Calculated properties

PBE0@PBE gives CdZnW2O8 [P2, #3] (-3% isotropic strain within the (001) plane) a computed band gap of 5.3 eV.